DFT results

formula  symmetry  theory  remark  energy of mixing from Os and Co in the P63/mmc structure [meV/atom]
CoOs5  R32, #155  optB88-vdW  doubtful: it includes the strain energy of another functional's geometry  45.59